When pyrite-type Ir3Te8 (R-3) is calculated with r2SCAN+rVV10, the atomic volume is 24.5 Å³/atom.